First-principles data

formula & case & theory & remark & largest harmonic wavenumber of the hydrogen vibrations [cm⁻¹] & net Bader charge of H [e] \\
\hline
an O vacancy holding one H in amorphous Sn-Zn oxide (Sn:Zn = 1:2) & charge +1, with H bonded to Sn at 1.81 Å, Zn at 1.84 Å, and 2.52 Å from the nearest O & r2SCAN meta-GGA & a learned potential made the glass; this method's wavenumbers just missed their lab check & 1609 & -0.43 \\